Computed values

We ran r2SCAN meta-GGA on Ga1 Nb1 O5 Sr1 [C2/c, No. 15] and found that its photon energy at which the absorption coefficient reaches 10 μm⁻¹ is 4.231 eV, its 589 nm reflectivity is 13.27 %, its refractive index at a wavelength of 589 nm is 2.146, its imaginary refractive index (589 nm) is 0.000, its refractive index at a wavelength of 193 nm is 1.690 and its imaginary refractive index (193 nm) is 0.806.

When substitutional gold on the platinum site (Au_Pt) (next to 8 Pt and 4 V) in Cr1 Pt6 V1 [P4/mmm, No. 123] (1 in 24) is calculated with optPBE-vdW, the density of electronic states g(E) within roughly 0.4 eV on either side of the Fermi level is 0.975 states/eV per atom, the spin polarization near the Fermi level is 57.59 %, the net spin magnetization integrated over the cell is 16.05 μB and the largest single-site spin moment (m_max) is 2.944 μB.

We ran HSE06 hybrid DFT on Ag2 Br2 S1 Sr2 Te1 [Imma, No. 74] and found that its average volume per atom is 27.0 Å³ per atom.

We ran HSE06 hybrid DFT on RbK2BiI6 [R3] and found that its theoretical max. energy gap near EF is 3.822 eV and its theoretical HOMO-LUMO energy gap ΔEHL is 3.822 eV.

We ran MACE-MPA-0 (machine-learned potential) on Pd9Sn2Pb [P-3m1] and found that its average volume per atom is 17.0 Å³ per atom.

We ran r2SCAN meta-GGA on substitutional tin on the copper site (SnCu) in chalcopyrite copper gallium sulfide (1 in 8) and found that its a-axis length is 5.367 Å, its lattice constant c is 10.71 Å, its ⟨dNN⟩ (dopant site, 4-fold coordination) is 2.764 Å and its relative change in volume per atom is 3.656 %.

When a (110)-oriented Pd2 Sr1 Zr1 surface [P4/mmm, No. 123] (4.8 Å film) is calculated with HISS, the workfunction is 2.86 eV.

We ran HSE06 hybrid DFT on a thin (111)-oriented layer of Ag3 In8 Zn1 (about 11 Å thick, with Al for the outermost In) (remark: doubtful) and found that its density of electronic states g(E) within roughly 0.2 eV on either side of the Fermi level is 0.319 states/eV per atom.

When Ba3 Ga4 Ru4 [I-43m, No. 217] is calculated with AM05, the ΔHf is -0.18 eV atom⁻¹.

When PtPdNi2Si3Ge [Pm] is calculated with GGA-PBEsol, the density of electronic states g(E) within roughly 0.4 eV on either side of the Fermi level is 0.303 states/eV per atom and the E_mix (ref. PtPdNi2Ge4 and PtPdNi2Si4, both Pm) is 1.255 meV per atom.

When a (11-20)-oriented Fr1 Sc1 Se2 surface [P6_3/mmc, No. 194] (4.0 Å film) is calculated with N12-SX, the EA is 1.71 eV.

We ran MACE-MPA-0 (machine-learned potential) on Au2 Cu7 Ti1 [C2/m, No. 12] and found that its ΔHf is -0.06 eV atom⁻¹.